First-principles data

Compound & Space group & System & Theory & Result \\
\hline
rhombohedral Hf$_{31}$C$_{16}$N$_{16}$ & No. 160 & - & r2SCAN meta-GGA & crystal density 12.83 g/cm3; energy above the lowest-energy combination of other phases 46 meV/atom; crystal binding energy relative to isolated atoms 7.79 eV atom⁻¹; DOS at E$_F$ 0.18 per eV per atom \\
tetragonal Fe$_6$Ti$_6$H & No. 123 & double counting: fixed, bands: r2scan, kelvin: 600 & r2SCAN+DMFT at 600 K with a fixed double counting & sensitivity of the electrical resistivity to a factor-of-ten decrease in the assumed scattering rate 82 % \\
tetragonal AlInAg$_2$Te$_4$ & No. 82 & temperature: 300 & r2SCAN meta-GGA & κ$_L$,c(300 K) from DFT (r2SCAN) + phonon BTE 1.56 W/m-K \\
cubic TaAg$_3$Te$_4$ & No. 215 & temperature: 300 & r2SCAN+rVV10 & κ$_L$,c(300 K) from DFT (r2SCAN) + phonon BTE 2.22 W/m-K \\